DFT results

formula	symmetry	functional	remark	mixing energy relative to PbTiO3 and PbSnO3 in the P4mm structure [meV per atom]
Pb2TiSnO6	I4mm	PBEsol+U	doubtful: it includes the strain energy of another functional's geometry	0.733